transition-state theory on rev-vdW-DF2//r2SCAN+rVV10 predicts that the reaction OH* + toluidine → C7H8N* + H2O (toluidine = p-toluidine) on methylated amorphous SiO₂ with 2.8 × 10¹⁴ Si-CH₃/cm² and 1.4 × 10¹⁴ OH/cm² (SiOCH model) (at a gas pressure of 10 Pa, in a 1.45 nm² simulation cell) (remark: not checked against measurements; one patch of a glass that a learned potential made; the slab may have a lower form) has an Arrhenius-form activation energy for release of the gaseous product from the surface at 250 °C of 0.19 eV and a decadic logarithm of the rate constant for release of the gaseous product from the surface in s⁻¹ at 250 °C of 12.7.
transition-state theory on ωB97M-V//r2SCAN+rVV10 predicts that the reaction C6H5S* + H* → PhSH at a full inhibitor layer of benzenethiol (bound by PhSH + NH2* → C6H5S* + NH3; 3.4 per nm²) on a-Si₃N₄ with 4.3 NH₂/nm² and 4.3 NH/nm² (in-plane cell area 1.16 nm²) (remark: r2SCAN+rVV10 missed its lab check on layers' densities and losses; its edge-sharing tetrahedra may be unusually reactive; one patch of a glass that a learned potential made; the slab has a lower form; with estimated vibrations) has an Arrhenius-form activation energy for release of the gaseous product from the surface at 250 °C of 0.83 eV and a decadic logarithm of the rate constant for release of the gaseous product from the surface in s⁻¹ at 250 °C of 8.9.
transition-state theory on rev-vdW-DF2//r2SCAN+rVV10 predicts that the reaction [C4H10O3P]H* + Hf(NEtMe)4 → [C4H10O3P]Hf(NEtMe)3* + HNEtMe (Hf(NEtMe)4 = tetrakis(ethylmethylamido)hafnium) at a full inhibitor layer of butylphosphonic acid (bound by BuPO3H2 + OH* → PC4H10O3* + H2O; 3.3 per nm²) on amorphous HfO₂ with 6.7 OH per 100 Å² of surface (at a gas pressure of 10 Pa, in a 1.19 nm² simulation cell) (remark: not checked against measurements; one patch of a glass that a learned potential made; with estimated vibrations) has an Arrhenius-form activation energy for release of the gaseous product from the surface at 250 °C of 0.49 eV and a decadic logarithm of the rate constant for release of the gaseous product from the surface in s⁻¹ at 250 °C of 11.8.